According to TM, tetragonal intermetallic RuPt (P4/mmm, tetragonal) has a density of states within about 0.4 eV of the Fermi energy of 1.349 states/eV per atom. At the r2SCAN level, Fe4GaAl3 (Pmmm) (remark: doubtful) shows a density of states within about 0.4 eV of the Fermi energy of 0.762 states/eV per atom, a spin polarization near the Fermi level of -30.84 % and a maximum local spin moment of 1.707 μB. At the mBEEF level, a neutral Cu interstitial in YPt2Cu2 (I4/mmm) (25-atom cell) shows a density of states within about 0.4 eV of the Fermi energy of 0.364 states/eV per atom. At the r2SCAN+rVV10 level, tetragonal intermetallic FeCoRu₂Ga₄ (I4mm, tetragonal) (remark: doubtful) shows a density of states within about 0.4 eV of the Fermi energy of 0.541 states/eV per atom, a spin polarization near the Fermi level of -14.48 % and a maximum local spin moment of 2.585 μB. According to PBEsol, La2Ni3CuAs4 (P-4m2) has a density of states within about 0.4 eV of the Fermi energy of 0.379 states/eV per atom. At the PBEsol level, a neutral scandium vacancy in cubic scandium gallium oxide Sc₆Ga₂O (Fm3̄m, cubic) (36-atom cell) shows a density of states within about 0.4 eV of the Fermi energy of 0.927 states/eV per atom. At the LDA level, Ni substituting for Ag in alpha′-Ag3In (Pm-3m) (1 in 24) (remark: doubtful) shows a density of states within about 0.4 eV of the Fermi energy of 0.351 states/eV per atom. According to HSE06, CaYPt2 (Fm-3m) has a density of states within about 0.4 eV of the Fermi energy of 0.376 states/eV per atom. At the r2SCAN level, a neutral B interstitial in Sr3Ta2O7 (I4/mmm) (24-atom cell) shows a density of states within about 0.4 eV of the Fermi energy of 0.099 states/eV per atom. At the SOGGA11 level, monoclinic strontium copper silver arsenide Sr₄Cu₁₅AgAs₈ (Cm, monoclinic) shows a density of states within about 0.4 eV of the Fermi energy of 0.240 states/eV per atom. According to PBEsol, Y6P2As3Sb (C2/m) has a density of states within about 0.4 eV of the Fermi energy of 0.138 states/eV per atom, a Hill-averaged shear modulus GH of 51.80 GPa, an aggregate Young's modulus Y (VRH) of 128.2 GPa, a maximum zone-centre vibrational frequency of the computational cell of 270.2 cm⁻¹, a Poisson's ratio from the Hill-averaged bulk and shear moduli of 0.238 and a polycrystalline P-wave velocity of 5.258 km s⁻¹. According to HISS, Pb substituting for Ga in LaRhGa (P4/nmm) (1 in 8) has a density of states within about 0.4 eV of the Fermi energy of 0.528 states/eV per atom.